KSr2O6I [R-3], +1.5% (11-20) biaxial strain, out-of-plane dimension fixed
functional: DFT-PBEsol
strain energy per atom: 2.832 meV atom⁻¹
mean in-plane stress (negative in compression): 1.890 GPa

ScAl3N4 [Amm2], +2% biaxial strain in the (010) plane, other dimensions held
functional: DFT-PBEsol
strain energy per atom: 11.46 meV atom⁻¹
mean in-plane stress (negative in compression): 7.925 GPa

Hf3Fe2Ni [P4/mmm], uniaxial ε_[100] = +3%, ε⊥ = 0
functional: DFT-r2SCAN
remark: doubtful
strain energy per atom: 12.65 meV atom⁻¹

zincblende ZnS [F-43m], under +6.75% shear between [110] and [001]
functional: SevenNet-0+D3(BJ) (machine-learned potential)
strain energy per atom: 11.73 meV atom⁻¹
shear stress: 2.847 GPa

MgZnGeS4 [I-4], +1.2% uniaxial strain along [110]
functional: PET-OMat-S+D3(BJ) (machine-learned potential)
strain energy per atom: 0.592 meV atom⁻¹
uniaxial stress σ (positive in tension): 0.751 GPa

CsNaPdH2 [I4mm], biaxial ε∥ = +0.75%, (001) plane
functional: MACE-MPA-0 (machine-learned potential)
strain energy per atom: 0.239 meV atom⁻¹
mean in-plane stress (negative in compression): 0.220 GPa

Rb2Cu2HfS4 [C222], -1.5% [001] uniaxial strain
functional: r2SCAN+SOC
strain energy per atom: 1.217 meV atom⁻¹
uniaxial stress σ (positive in tension): -1.076 GPa

zinc-blende InSb [F-43m], -1% uniaxial strain along [110]
functional: DFT (LDA)
strain energy per atom: 0.563 meV atom⁻¹
uniaxial stress σ (positive in tension): -0.553 GPa

LaCu2InO4 [P-3m1], +3% (0001) biaxial strain, out-of-plane dimension fixed
functional: SevenNet-0 (machine-learned potential)
strain energy per atom: 16.70 meV atom⁻¹
mean in-plane stress (negative in compression): 5.066 GPa

ordered InP0.8Sb0.2 [Cm], +2% [100] uniaxial strain
functional: PET-OMAD-S+D3(BJ) (machine-learned potential)
strain energy per atom: 2.759 meV atom⁻¹
uniaxial stress σ (positive in tension): 1.721 GPa

chalcopyrite CuGaS2, biaxial ε∥ = +1.5%, (001) plane
functional: DFT (LDA)
strain energy per atom: 2.737 meV atom⁻¹
mean in-plane stress (negative in compression): 1.616 GPa

B5N2P2As [I-4m2], -1% [001] uniaxial strain
functional: DFT-r2SCAN
strain energy per atom: 1.303 meV atom⁻¹
uniaxial stress σ (positive in tension): -4.093 GPa

SrCuTeF [P4/nmm], +2.4% uniaxial strain along [100], other dimensions held
functional: DFT-r2SCAN
strain energy per atom: 4.088 meV atom⁻¹
uniaxial stress σ (positive in tension): 2.575 GPa

ordered Mg0.5Hg0.5GeAs2 [I-4], -2.4% [001] uniaxial strain
functional: PET-OMAD-S (machine-learned potential)
strain energy per atom: 1.791 meV atom⁻¹
uniaxial stress σ (positive in tension): -0.949 GPa

ordered Cd0.5Hg0.5Se [Cm], biaxial ε∥ = +1.5%, (001) plane
functional: PBEsol+D3
strain energy per atom: 1.617 meV atom⁻¹
mean in-plane stress (negative in compression): 0.570 GPa

MgBiO3 [R-3], +2% (10-10) biaxial strain, out-of-plane dimension fixed
functional: DFT (LDA)
strain energy per atom: 8.931 meV atom⁻¹
mean in-plane stress (negative in compression): 5.097 GPa

zincblende MgSe [F-43m], +2.25% (111) biaxial strain, out-of-plane dimension fixed
functional: PET-MAD-S 1.6 (machine-learned potential)
strain energy per atom: 9.178 meV atom⁻¹
mean in-plane stress (negative in compression): 2.360 GPa

ordered GaP0.2As0.2Sb0.6 [R3m], uniaxial ε_[11-20] = +1.5%, ε⊥ = 0
functional: DFT-r2SCAN
strain energy per atom: 1.887 meV atom⁻¹
uniaxial stress σ (positive in tension): 1.568 GPa

ordered Si0.25Ge0.75O2 [P-4], biaxial ε∥ = +1.2%, (001) plane
functional: MACE-MPA-0 (machine-learned potential)
strain energy per atom: 0.590 meV atom⁻¹
mean in-plane stress (negative in compression): 0.476 GPa

ordered Mg0.4Cd0.6Te [R3m], -3% (10-10) biaxial strain, out-of-plane dimension fixed
functional: DFT-r2SCAN
strain energy per atom: 18.27 meV atom⁻¹
mean in-plane stress (negative in compression): -2.993 GPa

ordered MoS0.5Se0.5Te [R3m], +2.4% (0001) biaxial strain, out-of-plane dimension fixed
functional: rVV10
strain energy per atom: 14.29 meV atom⁻¹
mean in-plane stress (negative in compression): 3.970 GPa

In4Sb3Bi [P-43m], +4.5% (001) biaxial strain, out-of-plane dimension fixed
functional: DFT-r2SCAN
strain energy per atom: 37.24 meV atom⁻¹
mean in-plane stress (negative in compression): 3.341 GPa

ordered Mg0.5Cd0.5S0.25Te0.75 [Cm], biaxial ε∥ = -2.4%, (001) plane
functional: DFT-r2SCAN
strain energy per atom: 6.275 meV atom⁻¹
mean in-plane stress (negative in compression): -1.335 GPa

SrZnC2O6 [R-3], +0.75% biaxial strain in the (10-10) plane
functional: SevenNet-l3i5+D3(BJ) (machine-learned potential)
strain energy per atom: 0.461 meV atom⁻¹
mean in-plane stress (negative in compression): 0.832 GPa